DFT results

GeHfSiZr [P21/m, #11] by PBEsol+SOC (remark: doubtful: it includes the strain energy of another functional's geometry) => E_form -0.9 eV per atom
C6H11NO2 [Pna21] by r2SCAN+D3(BJ) => maximum first-shell bond length around oxygen 1.265 Å
Sm2Ir3PdSi4 [P-4m2] by DFT (PBEsol) => magnetic moment per atom 1.1 μ_B/atom
AgCo2Zr2 [P4/mbm, #127] by r2SCAN meta-GGA => density 8.385 g/cc, average distance from each atom to its closest neighbor 2.637 Å, a 7.179 Å, c-axis lattice parameter 3.137 Å, average of the 6 shortest interatomic distances from the Zr site 2.634 Å